Rb3Pd9Ge4Si2 (space group No. 74)
functional: DFT-r2SCAN
surface energy weighted by Wulff facet area fractions: 0.83 J/m²
Wulff area fraction of the main facet family: 27 %
Wulff shape flatness: 1.12
elongation of the equilibrium morphology: 1.06
sphericity of the equilibrium crystal shape: 0.95
formation energy at a particle size of 5 nm: -0.337 eV per atom

La2Ta2O7Cl2 (space group No. 84)
functional: DFT-r2SCAN
surface energy weighted by Wulff facet area fractions: 0.40 J/m²
Wulff area fraction of the main facet family: 80 %
Wulff shape flatness: 1
elongation of the equilibrium morphology: 2.37
sphericity of the equilibrium crystal shape: 0.78
formation energy at a particle size of 5 nm: -3.185 eV per atom

Cs2Mg24Te25 (space group No. 119)
functional: r2SCAN+rVV10
surface energy weighted by Wulff facet area fractions: 0.29 J/m²
Wulff area fraction of the main facet family: 56 %
Wulff shape flatness: 2.62
elongation of the equilibrium morphology: 1
sphericity of the equilibrium crystal shape: 0.73
formation energy at a particle size of 5 nm: -0.935 eV per atom

Ge3Sb4O12 (space group No. 220)
functional: DFT-r2SCAN
remark: with most of the surface rearranged
surface energy weighted by Wulff facet area fractions: 0.68 J/m²
Wulff area fraction of the main facet family: 100 %
Wulff shape flatness: 1
elongation of the equilibrium morphology: 1
sphericity of the equilibrium crystal shape: 0.90
formation energy at a particle size of 5 nm: -1.506 eV per atom

Ta13C12Sb (space group No. 166)
functional: DFT-r2SCAN
surface energy weighted by Wulff facet area fractions: 0.88 J/m²
Wulff area fraction of the main facet family: 76 %
Wulff shape flatness: 6.01
elongation of the equilibrium morphology: 1
sphericity of the equilibrium crystal shape: 0.55
formation energy at a particle size of 5 nm: -0.495 eV per atom

V2O5 (space group No. 135)
functional: DFT-r2SCAN
remark: with most of the surface rearranged
surface energy weighted by Wulff facet area fractions: 0.18 J/m²
Wulff area fraction of the main facet family: 72 %
Wulff shape flatness: 1
elongation of the equilibrium morphology: 2.92
sphericity of the equilibrium crystal shape: 0.77
formation energy at a particle size of 5 nm: -2.431 eV per atom

Li5Ta6Se12 (space group P31m)
functional: DFT-r2SCAN
surface energy weighted by Wulff facet area fractions: 0.59 J/m²
Wulff area fraction of the main facet family: 51 %
Wulff shape flatness: 2.27
elongation of the equilibrium morphology: 1
sphericity of the equilibrium crystal shape: 0.80
formation energy at a particle size of 5 nm: -1.021 eV per atom

hexagonal diamond Si (space group No. 194)
functional: DFT-r2SCAN
surface energy weighted by Wulff facet area fractions: 1.48 J/m²
Wulff area fraction of the main facet family: 22 %
Wulff shape flatness: 1
elongation of the equilibrium morphology: 1.19
sphericity of the equilibrium crystal shape: 0.98
formation energy at a particle size of 5 nm: 0.243 eV per atom
experimental value: Si (Fd-3m): surface energy = 1.24 J/m²

TaMo13As (space group No. 129)
functional: DFT-PBEsol
surface energy weighted by Wulff facet area fractions: 1.12 J/m²
Wulff area fraction of the main facet family: 74 %
Wulff shape flatness: 5.33
elongation of the equilibrium morphology: 1
sphericity of the equilibrium crystal shape: 0.59
formation energy at a particle size of 5 nm: 0.177 eV per atom

Hf3MnHg2 (space group No. 129)
functional: DFT-r2SCAN
surface energy weighted by Wulff facet area fractions: 1.24 J/m²
Wulff area fraction of the main facet family: 39 %
Wulff shape flatness: 1.79
elongation of the equilibrium morphology: 1
sphericity of the equilibrium crystal shape: 0.87
formation energy at a particle size of 5 nm: 0.110 eV per atom

HgHf2GeTe2 (space group No. 194), face: (0 0 1)
functional: r2SCAN+rVV10
surface energy weighted by Wulff facet area fractions: 0.47 J/m²
Wulff area fraction of the main facet family: 60 %
Wulff shape flatness: 3.1
elongation of the equilibrium morphology: 1
formation energy at a particle size of 5 nm: -0.573 eV per atom
relative area of the {0001} form in the equilibrium morphology: 60 %

Ba2Ta7O8NS (space group No. 129)
functional: DFT-r2SCAN
surface energy weighted by Wulff facet area fractions: 0.59 J/m²
Wulff area fraction of the main facet family: 72 %
Wulff shape flatness: 5.26
elongation of the equilibrium morphology: 1
formation energy at a particle size of 5 nm: -2.238 eV per atom

LaYTeO6 (space group P212121)
functional: DFT-r2SCAN
surface energy weighted by Wulff facet area fractions: 1.14 J/m²
Wulff area fraction of the main facet family: 30 %
Wulff shape flatness: 1.04
elongation of the equilibrium morphology: 1.01
sphericity of the equilibrium crystal shape: 0.95
formation energy at a particle size of 5 nm: -2.643 eV per atom

KSr2ZrCu3Zn (space group No. 156)
functional: r2SCAN+rVV10
surface energy weighted by Wulff facet area fractions: 0.52 J/m²
Wulff area fraction of the main facet family: 58 %
Wulff shape flatness: 2.91
elongation of the equilibrium morphology: 1
sphericity of the equilibrium crystal shape: 0.77
formation energy at a particle size of 5 nm: 0.054 eV per atom

Ba2HfS5 (space group No. 3)
functional: r2SCAN+rVV10
surface energy weighted by Wulff facet area fractions: 0.36 J/m²
Wulff area fraction of the main facet family: 60 %
Wulff shape flatness: 2.53

HfHgB (space group No. 164)
functional: DFT-r2SCAN
surface energy weighted by Wulff facet area fractions: 1.45 J/m²
Wulff area fraction of the main facet family: 31 %
Wulff shape flatness: 1.45
elongation of the equilibrium morphology: 1
sphericity of the equilibrium crystal shape: 0.92
formation energy at a particle size of 5 nm: -0.393 eV per atom

Rb2Ba2Mn3TeO12 (space group P-3m1)
functional: r2SCAN+U
surface energy weighted by Wulff facet area fractions: 0.48 J/m²
Wulff area fraction of the main facet family: 79 %
Wulff shape flatness: 1
elongation of the equilibrium morphology: 3.26
sphericity of the equilibrium crystal shape: 0.79
formation energy at a particle size of 5 nm: -2.013 eV per atom

Ba2NiPtO6 (space group P-3)
functional: r2SCAN+U
surface energy weighted by Wulff facet area fractions: 0.78 J/m²
Wulff shape flatness: 1

MnTiO4 (space group No. 84)
functional: r2SCAN+U
surface energy weighted by Wulff facet area fractions: 0.86 J/m²
Wulff area fraction of the main facet family: 48 %
Wulff shape flatness: 1
elongation of the equilibrium morphology: 1.76
sphericity of the equilibrium crystal shape: 0.89
formation energy at a particle size of 5 nm: -2.428 eV per atom

Cu4Hf3S8 (space group P4332)
functional: r2SCAN+rVV10
remark: with most of the surface rearranged
surface energy weighted by Wulff facet area fractions: 0.65 J/m²
Wulff area fraction of the main facet family: 65 %
Wulff shape flatness: 1
elongation of the equilibrium morphology: 1
sphericity of the equilibrium crystal shape: 0.94
formation energy at a particle size of 5 nm: -1.065 eV per atom

Zn4PNCl2 (space group I-42m), face: (0 0 1)
functional: r2SCAN+rVV10
remark: with most of the surface rearranged
surface energy weighted by Wulff facet area fractions: 0.51 J/m²
Wulff area fraction of the main facet family: 64 %
Wulff shape flatness: 1
elongation of the equilibrium morphology: 1.02
sphericity of the equilibrium crystal shape: 0.84
formation energy at a particle size of 5 nm: -0.548 eV per atom

Li2Sc2Hf3N6 (space group No. 166)
functional: DFT-r2SCAN
surface energy weighted by Wulff facet area fractions: 0.81 J/m²
Wulff area fraction of the main facet family: 62 %
Wulff shape flatness: 3.77
elongation of the equilibrium morphology: 1
sphericity of the equilibrium crystal shape: 0.65
formation energy at a particle size of 5 nm: -1.714 eV per atom

Mg21O20 (space group Pmmm)
functional: DFT-r2SCAN
surface energy weighted by Wulff facet area fractions: 0.25 J/m²
Wulff area fraction of the main facet family: 84 %
Wulff shape flatness: 10.24
elongation of the equilibrium morphology: 1
sphericity of the equilibrium crystal shape: 0.43

Zr2Ta (space group P-3m1)
functional: DFT-r2SCAN
surface energy weighted by Wulff facet area fractions: 1.68 J/m²
Wulff area fraction of the main facet family: 33 %
Wulff shape flatness: 1.14
elongation of the equilibrium morphology: 1
sphericity of the equilibrium crystal shape: 0.97
formation energy at a particle size of 5 nm: 0.458 eV per atom